Calculated properties

Cs$_{2}$ZrB$_{2}$O$_{6}$ in No. 166 | r2SCAN, at 0 K, by one route | spontaneous polarisation: 0 μC cm⁻²